Calculated properties

PBEsol on HSE06 geometries predicts that a Fe atom occupying a Ga lattice site paired with a B atom occupying a Ga lattice site in hexagonal GaN (charge -1, spin 2, about C1 symmetry, nucleus: Ga with 4 N at 1.91 to 1.97 Å, 3.19 Å from the atom with the most spin) (remark: the isotropic part lacks core polarization) has an isotropic ⁶⁹Ga hyperfine coupling a of 13.6 MHz and an axial ⁶⁹Ga hyperfine coupling b (A∥ = a + 2b) of 0.68 MHz.